First-principles data

Formula  Space group  Functional  Result
orthorhombic B₆Mn₂Y  Immm  DFT (r2SCAN)  total magnetic moment per atom 0.00 Bohr magnetons per atom
ZnCrN2  I-42d  hybrid DFT (HSE06)  calculated bandgap 0.99 eV